r2SCAN+rVV10 run on lanthanum scandate (001) (Pnma) on YAG (110) (Ia-3d) finished: shortest distance across = 1.74 Å